Simulation summary

When the band of the bend of CH bonded to two C and Mg (mixed with the C-C stretch of CH bonded to two C and Mg; the highest in wavenumber of 4 such; 2 modes per cell) at the reacting site after the step O-SiMe3* + MgCp2 → O-Mg(C5H5)* + Si(C5H5)Me3 (earlier: SiMe3(NMe2) binds at O-H and loses NMe2 as HNMe2) on α-cristobalite SiO2(101) surface with 4.9 single silanol groups per nm² (in-plane cell area of 1.6 nm²) is calculated with rev-vdW-DF2 (remark: such values missed their lab check in r2SCAN+rVV10; the product may have lower forms), the intensity-weighted band centre (harmonic) is 1044 1/cm.